Simulation summary

At the ωB97M-V//r2SCAN+rVV10 level, GaMe2(OiPr) adsorbed on α-cristobalite SiO2(101) with 4.9 single silanols per nm² (coverage 0.61 per nm², intact) (remark: the same calculation in r2SCAN+rVV10 missed its lab check; counts from the monomer, though the vapour can be largely dimers) shows an energy of adsorption, negative when adsorption is favorable of -1.41 eV.